At the the study of a defect (r2SCAN, against HSE06's band edges) level, Ga on Ti's site in ZnTiN2 (space group Pna21) shows a defect's formation energy in mid-gap, under the growth that favours it of 0.68 eV.